Computed values

We ran r2SCAN on trigonal BaSnTeO6 (P-31c) (T/K = 600) and found that its median heat-carrier MFP is 13 nm, its median group velocity of heat-carrying phonons is 2.5 km/s and its median lifetime of heat-carrying phonons is 5.5 ps. When Ba4OBr6 (P63mc) (at 300 K) is calculated with r2SCAN+rVV10, the median heat-carrier MFP is 16 nm, the median group velocity of heat-carrying phonons is 1.4 km/s and the median lifetime of heat-carrying phonons is 9.9 ps. When 1T-HfS2 (P-3m1) (at 300 K) is calculated with r2SCAN+rVV10, the median heat-carrier MFP is 91 nm, the median group velocity of heat-carrying phonons is 3.1 km/s and the median lifetime of heat-carrying phonons is 27 ps. We ran r2SCAN+U on monoclinic Cu2NiO4 (C2/c) (T/K = 600) and found that its median heat-carrier MFP is 18 nm, its median group velocity of heat-carrying phonons is 3.6 km/s and its median lifetime of heat-carrying phonons is 4.1 ps. We ran r2SCAN+rVV10 on SnSiO3 (R-3) (at 600 K) and found that its median heat-carrier MFP is 69 nm, its median group velocity of heat-carrying phonons is 3.1 km/s and its median lifetime of heat-carrying phonons is 16 ps. We ran r2SCAN on monoclinic Y2Ti2O7 (C2/m) (T/K = 300) and found that its median heat-carrier MFP is 17 nm, its median group velocity of heat-carrying phonons is 3.3 km/s and its median lifetime of heat-carrying phonons is 4.5 ps. When MnAlCrO4 spinel (Imma) (T/K = 300) is calculated with r2SCAN+U, the median heat-carrier MFP is 97 nm, the median group velocity of heat-carrying phonons is 4.2 km/s and the median lifetime of heat-carrying phonons is 21 ps. We ran r2SCAN+U on monoclinic GaCrO3 (C2/c) (T/K = 300) and found that its median heat-carrier MFP is 190 nm, its median group velocity of heat-carrying phonons is 3.8 km/s and its median lifetime of heat-carrying phonons is 45 ps.